We ran r²SCAN+rVV10 on SiH3(NMe2) adsorbed on α-cristobalite SiO2(101) with 4.9 Si-H per nm² (coverage 0.61 per nm², intact) and found that its nearest nonbonded approach of adsorbate H to surface Si is 2.98 Å.